aniline adsorbed on Ru(0001), with a quarter layer of O in hcp hollows (2×2) (non-dissociative adsorption, θ = 0.99 nm⁻²) was studied in vdW-DF2 (remark: not checked against measurements), where its electronic adsorption energy ΔE<sub>ads</sub>, exothermic negative equals -1.25 eV. Within transition-state theory on r2SCAN+rVV10 (no better than guessing on published processes), the initial uptake of bis(ethylcyclopentadienyl)ruthenium after the inhibitor acetic acid (100 Pa; a full layer wherever it stays) on bare W(110) versus methylated amorphous SiO2 (a model of SiOCH), with 2.8 Si-CH3 and 1.4 OH per nm² (precursor at 10 Pa) (remark: this method missed its lab check on sticking probabilities; first steps on ideal surfaces, not a film's selectivity; one patch of a glass that a learned potential made; the slab may have a lower form; this approach missed its lab check on selectivity; uptake on W(110) is rough) is found to have a log10 of the ratio of the uptake rate on W(110) to that on SiOCH at 150 °C of -10.5, a log10 of the ratio of the uptake rate on W(110) to that on SiOCH at 250 °C of -9.7 and a log10 of the ratio of the uptake rate on W(110) to that on SiOCH at 350 °C of -9.0. Within PBE0-D3(BJ)/SMD//B3LYP-D4, F⁻-mediated splitting of Si(NH<sub>2</sub>)<sub>3</sub>-NHBH<sub>2</sub> (SiBN model cluster) at its Si–N bond under aqueous conditions (3 additional explicit H₂O, etchant at 1 mol L⁻¹, associative reaction path) (remark: this method missed its lab check) is found to have a Gibbs free energy of association of the separated reactants into the reactant complex at 25 °C of 21.0 kJ mol⁻¹, a relative Gibbs energy of TS1 (Si-F formation, 25 °C, separated reactants taken as zero) of 68.4 kJ mol⁻¹, a free energy ΔG of the reaction intermediate referenced to infinitely separated reactants (adduct, 25 °C) of 39.3 kJ mol⁻¹, a Gibbs energy of the Si–N cleavage/H-transfer transition state TS2 at 25 °C relative to the reactants at infinite separation of 109.0 kJ mol⁻¹ and a relative Gibbs energy of the post-reaction complex (25 °C, separated reactants as zero) of -9.0 kJ mol⁻¹. Within PBE0-D3(BJ)//ωB97X-D3(BJ), gaseous Pt(PF3)2 (name: bis(trifluorophosphine)platinum) (remark: not checked against measurements) is found to have an ionisation energy (vertical) of 9.19 eV, an adiabatic ionization potential of 8.52 eV, a vertical first electron affinity of 0.76 eV, an electron affinity E(optimized neutral) − E(optimized anion) of 1.13 eV and an anion vertical detachment energy of 1.47 eV. Within CCSD(T)//ωB97X-D3(BJ), the gas-phase dissociative ionization e⁻ + CF3CF=CH2 → CF3⁺ + CH2=CF + 2 e⁻ (parent molecule: 2,3,3,3-tetrafluoropropene) is found to have a thermodynamic threshold energy at 0 K of 13.64 eV. IrO2 [P42/mnm] was studied in LAK (remark: not checked against measurements), where its (ρ₀λ)_a, constant mean free path equals 10.6 ×10⁻¹⁶ Ω m², its (ρ₀λ)_c, constant mean free path equals 16.1 ×10⁻¹⁶ Ω m² and its (ρ₀λ)_avg, average over transport directions, constant mean free path equals 12.0 ×10⁻¹⁶ Ω m². Within transition-state theory on optB88-vdW//r2SCAN+rVV10, the reaction Ru(EtCp)2 → C14H17Ru* + H* (by C-H scission; Ru(EtCp)2 = bis(ethylcyclopentadienyl)ruthenium) at a full inhibitor layer of pyridine (bound by pyridine → C5H4N* + ½ H2; 4.7 per nm²), less one molecule per cell, on bare tungsten(110) (A = 1.48 nm², P = 10 Pa) (remark: not checked against measurements; the inhibitors move aside, over an unknown barrier; with estimated vibrations) is found to have an Arrhenius activation energy for reaction from the adsorbed state (250 °C) of 1.09 eV, a lg(k/s⁻¹) for the reaction starting from the adsorbed state, 250 °C of 2.1, a common logarithm of the rate coefficient for the reverse process (per second) at 250 °C of 6.1 and a log10 of the reactive uptake coefficient at 250 °C of -6.0. Within LAK on r2SCAN geometries, an O atom (bonded to 1 In and 2 Zn; to 1 In, 1 Ga and 2 Zn without the defect; 2.59 Å from the defect) at an O vacancy holding one H (charge +1; as H on metal; the missing O was bonded to 2 In, 1 Ga and 1 Zn; nearest metals Ga at 1.8 Å, Zn at 2.2 Å, In at 2.6 Å, In at 2.8 Å and Ga at 3.3 Å) in amorphous InGaZnO4 (cooled at 270 K/ps) (remark: such values missed their lab check; a learned potential made the glass) is found to have a ¹⁷O quadrupole coupling constant (C_Q) of 4.03 MHz. hydrogen-occupied oxygen vacancy (one H) in a-In-Ga-Zn-O, metal atomic ratio In:Ga:Zn = 5:1:6 (per-site values, averaged) was studied in r2SCAN + transition-state theory (remark: a learned potential made the glass; not checked against measurements; in r2SCAN it would probably ionise first at some sites), where its log10 k<sub>hop</sub>(100 °C) in s⁻¹, minimum-E<sub>a</sub> H migration between metal cations, defect charge +1 equals -5.4, its log10 k<sub>hop</sub>(250 °C) in s⁻¹, minimum-E<sub>a</sub> H migration between metal cations, defect charge +1 equals -0.2 and its log10 k<sub>hop</sub>(400 °C) in s⁻¹, minimum-E<sub>a</sub> H migration between metal cations, defect charge +1 equals 2.8. Within transition-state theory on optB88-vdW//r2SCAN+rVV10, bis(ethylcyclopentadienyl)ruthenium adsorbed on a full inhibitor layer of thiophene (bound by thiophene → C4H3S* + ½ H2; 3.9 per nm²), less one molecule per cell, on bare TiN(100) (1.78 nm² cell) (remark: not checked against measurements; with estimated vibrations) is found to have an Arrhenius desorption activation energy of the intact molecule at 250 °C of 1.23 eV, a log10 of the first-order rate constant for molecular desorption in s⁻¹ at 150 °C of 3.6, a log10 of the first-order rate constant for molecular desorption in s⁻¹ at 250 °C of 6.4 and a log10 of the first-order rate constant for molecular desorption in s⁻¹ at 350 °C of 8.3. Within DFT (r2SCAN), Ru migration by the vacancy mechanism in MoC [P-6m2] (on C's site, paired with a vacancy of C, rich limits set by the pure elements or spontaneous vacancies, ignoring other compounds) (remark: this method missed its lab check; may not be converged with the cell's size; an upper bound; diffusion in real samples may be far faster) is found to have an activation energy of diffusion with equilibrium vacancies, Mo-rich of 3.45 eV and an activation energy of diffusion with equilibrium vacancies, C-rich of 3.88 eV. O in place of one Si atom in the top plane of the Mo/Si-terminated tetragonal MoSi2(110) surface (O relaxes off the site) was studied in RPBE on rescaled rev-vdW-DF2 geometries (remark: the same calculation in rev-vdW-DF2 missed its lab check on pure metals), where its substitution energy of O for Si (O referenced to gas-phase H<sub>2</sub>O minus H<sub>2</sub>, Si to solid Si) equals 0.38 eV and its E<sub>segr</sub> from a like site at 4.5 Å depth to this site (negative if exothermic) equals -3.68 eV. Within r2SCAN+rVV10, the etch step (*O)2SiF(OH) + HF(g) → (*O)2SiF2 + H2O(g) (HF replacing OH) on a-SiO<sub>2</sub>, surface OH number density = 4.1 per nm² (initial bond lengths at one Si site: Si–F 1.59 Å, Si–O 1.59, 1.61, 1.63 Å, cell area 1.45 nm²) (remark: one patch of a glass that a learned potential made; one site of one small amorphous model; the reference surface relaxed to a lower form; the surface is metastable, as it has a lower form) is found to have a Si-F distance of the newly formed bond in the product of 1.58 Å. O-deficient, B-doped monoclinic HfO<sub>2</sub> (P21/c), 12.5% of cation sites holding B and 3.12% of O sites empty for charge neutrality (stress-free, Hf<sub>28</sub>B<sub>4</sub>O<sub>62</sub> SQS supercell, one configuration) was studied in DFT (r2SCAN), where its mean static dielectric constant at fixed strain equals 15.7, its smallest principal component of the clamped static dielectric tensor equals 13.7, its intermediate principal static dielectric constant (strain-clamped) equals 16.0 and its highest principal static relative permittivity at constant strain equals 17.3. An In atom (neighbours O at 2.11, 2.12, 2.16, 2.19, 2.21 and 2.24 Å; nearest metal In at 3.13 Å; 4.6 Å from the defect) at an O vacancy (charge +1; the missing O was bonded to 2 In and 1 Ga; nearest metals Ga at 1.7 Å, In at 2.2 Å, In at 2.4 Å, Ga at 3.2 Å and Zn at 3.4 Å) in non-crystalline In–Ga–Zn oxide with [In]:[Ga]:[Zn] = 3:1:2 was studied in DFT (r2SCAN) (remark: not checked against measurements; a learned potential made the glass; it may ionize in a larger cell; this method's Ga and In couplings were 30 to 70% too small in two measured radicals; the isotropic part lacks core polarization; this form is never the stable one in HSE06), where its ¹¹⁵In hyperfine tensor average (A<sub>xx</sub> + A<sub>yy</sub> + A<sub>zz</sub>)/3 equals 74.2 MHz, its ¹¹⁵In HFCC (smallest-magnitude principal component) equals 70.0 MHz, its intermediate-magnitude principal value of the ¹¹⁵In hyperfine tensor equals 70.6 MHz and its strongest principal hyperfine coupling to the indium-115 nucleus equals 82.1 MHz. the gas-phase protolysis WCl6 + CH3OH → W(CH3O)Cl5 + HCl was studied in CCSD(T)//ωB97X-D3(BJ) (remark: the same calculation in ωB97M-V missed its lab check on transition metals' reaction enthalpies), where its ΔH<sub>r</sub>(T = 298 K) equals -69.7 kJ mol⁻¹. An In atom (with a share of the trapped electrons; neighbours O at 2.16, 2.17 and 2.38 Å; nearest metal Zn at 2.71 Å; 5.19 Å from the defect) at interstitial H (charge -1; as a hydroxyl; nearest metals In at 2.5 Å, In at 2.7 Å, Zn at 2.8 Å, Zn at 2.8 Å and In at 2.9 Å) in amorphous In-Ga-Zn oxide (In:Ga:Zn = 2:1:1) was studied in DFT (r2SCAN) (remark: a learned potential made the glass; the structure isn't a minimum in HSE06; metals trap two of the electrons, and in HSE06 such forms are almost never as stable as charge +1; includes a lasting rearrangement of the glass), where its sphere-projected s population difference for the same atom (defective minus defect-free) equals 0.22. Within r2SCAN+rVV10, P42/nmc tetragonal Hf<sub>0.5</sub>Zr<sub>0.5</sub>O<sub>2</sub>, La on 6.25% of cation sites, compensating O vacancies on 1.56% of O sites (film constrained in plane to the (111) net of the polar phase, biaxially strained by -3%, own lowest-energy orientation, alloy modeled by one Hf<sub>15</sub>Zr<sub>15</sub>La<sub>2</sub>O<sub>63</sub> SQS) (remark: this method missed its lab check; the tetragonal cell is distorted, and is tetragonal only on average) is found to have an energy above the polar Pca2_1 film of -50.4 meV per formula unit. Pca2₁ Hf<sub>0.25</sub>Zr<sub>0.75</sub>O<sub>2</sub> (stress-free, one Zr<sub>24</sub>Hf<sub>8</sub>O<sub>64</sub> SQS, homogeneous ferroelectric reversal, oxygen shifting across the cation planes via the Pbcm phase) was studied in r2SCAN+rVV10 (remark: not checked against measurements), where its ferroelectric switching energy barrier equals 138.6 meV per formula unit and its switched charge density along c divided by two (P<sub>s</sub>) equals 66.9 μC/cm2. A surface F atom (bonded to 2 Al; 1.3 Å below the surface's top heavy atom; one of 2 alike) of amorphous Al<sub>2</sub>O<sub>3</sub> with 7.2 F atoms/nm² was studied in PBEsol ΔSCF on r2SCAN+rVV10 geometries (remark: its lab check passed, but had no case like this; one small patch, and a learned potential made the glass; the surface is metastable, as it has a lower form), where its vacuum-referenced F 1s core-level binding energy calibrated against one experimental peak equals 693.23 eV. Within binary-encounter-Bethe (BEB) theory on Hartree-Fock orbitals with an ωB97M-V threshold, gaseous Sn(NEtMe)3 (name: tris(ethylmethylamido)tin) (remark: not checked against measurements) is found to have an electron-impact ionization rate constant (Maxwellian EEDF, T<sub>e</sub> = 2 eV) of 1.3e-15 m³/s, an electron-impact ionization rate constant (Maxwellian EEDF, T<sub>e</sub> = 3 eV) of 8e-15 m³/s, an electron-impact ionization rate constant (Maxwellian EEDF, T<sub>e</sub> = 5 eV) of 4.7e-14 m³/s and an electron-impact ionization rate constant (Maxwellian EEDF, T<sub>e</sub> = 10 eV) of 2.4e-13 m³/s. aqueous [Hg(NO3)(H2O)5]⁺ (octahedral, singlet, ligand bound by 1 O; ligand, in any protonation state: nitrate) was studied in B3LYP-D4/C-PCM with 12 explicit outer waters, where its Hg–O(ligand) distance (mean) equals 2.594 Å, its mean Hg–O(water) bond distance equals 2.402 Å, its hydrogen-bond number N<sub>HB</sub> (donor: solute, acceptor: outer waters) equals 10 and its number of hydrogen bonds accepted from outer-sphere water molecules equals 6. Interstitial Cl in HfSiO4 [I41/amd] was studied in G₀W₀@r2SCAN + r2SCAN relaxation energies (remark: a lower state may be missing; a charge may not be stable; the host's gap may be too narrow; not converged with the cell's size; not checked against measurements), where its (0/1+) level relative to the valence band maximum equals 3.06 eV. Within r2SCAN + Landauer transport, H_i at the (101) twin boundary in NiSi (MnP structure) (boundary loaded with 1.98 solute atoms per nm²) (remark: this method missed its lab check on pure metals' clean boundaries; a lower structure may exist; may not be converged) is found to have a change in specific resistance relative to the clean grain boundary of -0.3 fΩ m², a RA of 1.38 fΩ m², a R̄ of 46.3 % and a Landauer G/A of 0.3356 ×10¹⁵ S/m². the gas-phase reaction B(NEtMe)3 → B(NHMe)(NEtMe)2 + C2H4 was studied in PBE0-D3(BJ) (remark: not checked against measurements), where its single-step enthalpy barrier at 298 K equals 286.9 kJ mol⁻¹ and its activation entropy ΔS‡ at T = 298 K and p = 1 bar for a single step equals 6 J/(mol K). Within DFT (PBEsol), defective SrTiO<sub>3</sub> in the perovskite structure with 1 O vacancy and 1 Ti-site Zn per 8 f.u. (lowest-energy configuration found, zero stress, space group P1, pseudocubic axes with a ≤ b ≤ c) (remark: not checked against measurements; omits the quantum motion that keeps real SrTiO3 non-polar; includes local shifts around the defects) is found to have a polar displacement parallel to a averaged over titanium sites of 0.022 Å, a polar displacement parallel to b averaged over titanium sites of 0.030 Å and an average Ti polar off-centering along c of 0.007 Å. Within transition-state theory on ωB97M-V//r2SCAN+rVV10, the reaction Si-H* + BuSH → Si-SBu* + H2 (BuSH = butanethiol) on Si(110), with one H on each top Si atom (1.25 nm² cell, gas at 10 Pa) (remark: r2SCAN+rVV10 missed its lab check on sticking probabilities; with estimated vibrations) is found to have an Arrhenius activation energy for reaction from the adsorbed state (250 °C) of 2.05 eV, a lg(k/s⁻¹) for the reaction starting from the adsorbed state, 250 °C of -7.9, a common logarithm of the rate coefficient for the reverse process (per second) at 250 °C of -9.8 and a log10 of the reactive uptake coefficient at 250 °C of -21.0. The Bi<sub>Si</sub> defect in beta-Si<sub>3</sub>N<sub>4</sub> (spin state with total moment 1 μB for defect charge 0 and 0 μB for defect charge -1, metastable form of the defect at charge -1) was studied in hybrid DFT (HSE06) (remark: one charge is never the lowest (negative U); such values missed their lab check), where its free-to-bound emission linewidth at 0 K (electron capture in charge state 0) equals 0.42 eV and its emission bandwidth at 0 K for hole capture by a center of charge -1 equals 0.46 eV. CO<sub>2</sub> on a (2×1)-O overlayer at threefold hollows on Mo(110), θ_O = 1/2 ML (non-dissociative adsorption, θ = 0.89 nm⁻²) was studied in r2SCAN+rVV10, where its length of the shortest adsorbate-to-surface C-Mo bond equals 2.09 Å, its length of the shortest adsorbate-to-surface O-Mo bond equals 2.16 Å and its largest adsorption-induced change in C-O bond length equals 0.190 Å. The (N<sub>O</sub> + V<sub>O</sub>) complex in ZnO (Cs geometry, charge q = -1) was studied in RPBE at r2SCAN's lattice, where its mean separation of the defect's nitrogen atom from 4 neighbouring zinc atoms equals 1.920 Å. Within transition-state theory on HSE06-D3(BJ)//r2SCAN+rVV10, the reaction C3H9Si* + H2O → C3H10OSi + H* at a full inhibitor layer of hexamethyldisilazane (bound by SiMe3(NHSiMe3) + H* → SiC3H9* + SiC3H11N; 2.5 per nm²) on non-crystalline HfO<sub>2</sub> with 6.7 surface OH groups per square nanometer (A = 1.19 nm², P = 10 Pa) (remark: r2SCAN+rVV10 missed its lab check on layers' densities and losses; one patch of a glass that a learned potential made; with estimated vibrations) is found to have a log10 of net reaction events per site per second at 150 °C, disregarding competing reactions of -14.3, a log10 of net reaction events per site per second at 250 °C, disregarding competing reactions of -11.5, a log10 of net reaction events per site per second at 350 °C, disregarding competing reactions of -9.6 and a log10 of net reaction events per site per second at 450 °C, disregarding competing reactions of -8.2. Within PBEsol ΔSCF on r2SCAN+rVV10 geometries, a surface Si atom (bonded to 4 Ti and 2 Si, and to Al of the adsorbate; 0.1 Å below the adsorbate-free surface's top heavy atom) beside intact adsorbed AlMe2Cl on clean C54 TiSi<sub>2</sub>(001) surface (adsorbate coverage of 0.64 per nm²) (remark: its lab check passed, but had no case like this; the thin slab distorts; the surface is metastable, as it has a lower form; at best metastable, as a reacted form is lower) is found to have an E<sub>B</sub>(Si 2p3/2) (E<sub>F</sub> = 0, calibrated to one experimental line) of 99.12 eV and a Si 2p3/2 BE shift from the substrate signal of -0.04 eV.